Calculated properties

With DFT-LDA, we obtain for TiMoSSe3 (space group P3m1) (biaxial ε∥ = -0.8%, (0001) plane) a mean density of states in a window of roughly ±0.2 eV centred on EF of 0.280 states/eV per atom, a strain energy of 1.552 meV per atom and a mean in-plane stress (negative in compression) of -1.704 GPa.
Calculations on RhCu2Al (space group P4/mmm) with r2SCAN meta-GGA yield a mean density of states in a window of roughly ±0.2 eV centred on EF of 0.251 states/eV per atom, an average electron speed at the Fermi level of 7.124 10⁵ m/s, a Drude plasma energy ħω_p averaged over directions of 5.542 eV, a free-carrier plasma energy in the ab plane of 6.284 eV, a Drude ħω_p (c-axis component) of 3.628 eV and a direction-averaged resistivity scaling figure of merit (ρ0λ) of 12.96 10⁻¹⁶ Ω m².
Calculations on BaSrF2 (space group R-3m) (+1.5% biaxial strain in the (0001) plane) with BLYP yield a mean density of states in a window of roughly ±0.2 eV centred on EF of 0.237 states/eV per atom, a strain energy of 2.539 meV per atom and a mean in-plane stress (negative in compression) of 0.936 GPa.
Calculations on HfNb2TaN4 (space group P3m1) with r2SCAN+SOC yield a mean density of states in a window of roughly ±0.2 eV centred on EF of 0.193 states/eV per atom.
Calculations on Heusler-type Mn3Si (uniaxial strain ε = -2.4% along [001]) with MN15-L yield a mean density of states in a window of roughly ±0.2 eV centred on EF of 0.843 states/eV per atom, an average electron speed at the Fermi level of 3.028 10⁵ m/s, a spin polarization near the Fermi level of -25.80 % and a maximum site-projected spin moment of 2.957 μB. Experimentally, unstrained Mn3Si (Heusler type, Fm-3m) has an ordered moment of 0.2 μB (for Mn, Mn II site, approximate).
Calculations on Ti4GaGe (space group P-6m2) with r2SCAN meta-GGA yield a mean density of states in a window of roughly ±0.2 eV centred on EF of 0.876 states/eV per atom.
With TASK, we obtain for Ba5In (space group P4/mmm) (-1.2% biaxial strain in the (100) plane) a mean density of states in a window of roughly ±0.2 eV centred on EF of 1.096 states/eV per atom.
Calculations on C54 TiSi2 (space group Fddd) (-2.4% uniaxial strain along [100]) with DFT (PBEsol) yield a mean density of states in a window of roughly ±0.2 eV centred on EF of 0.369 states/eV per atom, a strain energy of 8.193 meV per atom and a stress along the uniaxial loading direction (positive for tension) of -8.253 GPa.
With rev-vdW-DF2, we obtain for Ta2Au (space group I4/mcm) (on the lattice of Zr2Au) a mean density of states in a window of roughly ±0.2 eV centred on EF of 1.107 states/eV per atom.
With r2SCAN meta-GGA, we obtain for TaTiSn2C4 (space group P3m1) a mean density of states in a window of roughly ±0.2 eV centred on EF of 0.207 states/eV per atom.
With r2SCAN meta-GGA, we obtain for Ni3Zn (space group P4/mmm) a mean density of states in a window of roughly ±0.2 eV centred on EF of 0.896 states/eV per atom, an average electron speed at the Fermi level of 3.056 10⁵ m/s, a spin polarization near the Fermi level of -63.51 % and a maximum site-projected spin moment of 0.848 μB.
With DFT (PBEsol), we obtain for Ti3NbPd2 (space group P4/mmm) a mean density of states in a window of roughly ±0.2 eV centred on EF of 1.233 states/eV per atom, an isotropic shear modulus μ (Hill approximation) of 39.08 GPa, a Young's modulus (Voigt–Reuss–Hill average) of 108.4 GPa, a C11 of 190.5 GPa, a C12 of 170.0 GPa and a C13 of 120.3 GPa.
With HSE06 hybrid DFT, we obtain for Y2N (space group R-3m) a mean density of states in a window of roughly ±0.2 eV centred on EF of 0.657 states/eV per atom.
With HISS, we obtain for CoPdNi2 (space group R3m) (remark: doubtful: the cell isn't fully relaxed) a mean density of states in a window of roughly ±0.2 eV centred on EF of 0.302 states/eV per atom, a spin polarization near the Fermi level of -25.70 % and a maximum site-projected spin moment of 1.962 μB.
With r2SCAN meta-GGA, we obtain for Ti2HfSb (space group P4/mmm) a mean density of states in a window of roughly ±0.2 eV centred on EF of 1.024 states/eV per atom, an average electron speed at the Fermi level of 2.599 10⁵ m/s, a Drude plasma energy ħω_p averaged over directions of 3.186 eV, a free-carrier plasma energy in the ab plane of 3.108 eV, a Drude ħω_p (c-axis component) of 3.335 eV and a direction-averaged resistivity scaling figure of merit (ρ0λ) of 14.00 10⁻¹⁶ Ω m².
With r2SCAN+SOC, we obtain for HfNbRuZn (space group I4/mmm) a mean density of states in a window of roughly ±0.2 eV centred on EF of 0.693 states/eV per atom.
Calculations on B2 CoGa (under 6 GPa) with SCAN yield a mean density of states in a window of roughly ±0.2 eV centred on EF of 0.564 states/eV per atom and an average electron speed at the Fermi level of 2.648 10⁵ m/s.
Calculations on Ni3Sb (space group Pm-3m) with r2SCAN meta-GGA yield a mean density of states in a window of roughly ±0.2 eV centred on EF of 0.864 states/eV per atom, an average electron speed at the Fermi level of 2.832 10⁵ m/s, a Drude plasma energy ħω_p averaged over directions of 4.218 eV and a direction-averaged resistivity scaling figure of merit (ρ0λ) of 8.444 10⁻¹⁶ Ω m².
With HSE12, we obtain for RuTiAl (space group I4mm) (shear strain of +6.75% between the [110] and [001] directions) a mean density of states in a window of roughly ±0.2 eV centred on EF of 0.112 states/eV per atom, a spin polarization near the Fermi level of 99.27 % and a maximum site-projected spin moment of 0.690 μB.
With r2SCAN meta-GGA, we obtain for Hf2Co3Al (space group R-3m) a mean density of states in a window of roughly ±0.2 eV centred on EF of 0.752 states/eV per atom.
With DFT (PBEsol), we obtain for Sc2SnN3 (space group Immm) a mean density of states in a window of roughly ±0.2 eV centred on EF of 0.255 states/eV per atom, an isotropic shear modulus μ (Hill approximation) of 91.86 GPa, a Young's modulus (Voigt–Reuss–Hill average) of 232.3 GPa, a VRH Poisson's ratio of 0.265, a polycrystalline longitudinal sound velocity of 7.064 km s⁻¹ and a polycrystalline shear wave velocity of 3.997 km s⁻¹.
Calculations on Sr3N2 (space group P-3m1) with LDA+SOC yield a mean density of states in a window of roughly ±0.2 eV centred on EF of 0.877 states/eV per atom.
Calculations on VNiGa (space group I4mm) with DFT (PBEsol) yield a mean density of states in a window of roughly ±0.2 eV centred on EF of 0.690 states/eV per atom, an average electron speed at the Fermi level of 2.812 10⁵ m/s, an isotropic shear modulus μ (Hill approximation) of 80.80 GPa, a Young's modulus (Voigt–Reuss–Hill average) of 212.0 GPa, a C11 of 267.8 GPa and a C12 of 128.0 GPa.
With vdW-DF2, we obtain for TiNbRu3Ga (space group Amm2) (+3% uniaxial strain along [001]) a mean density of states in a window of roughly ±0.2 eV centred on EF of 0.247 states/eV per atom, a strain energy of 8.020 meV per atom and a stress along the uniaxial loading direction (positive for tension) of 5.654 GPa.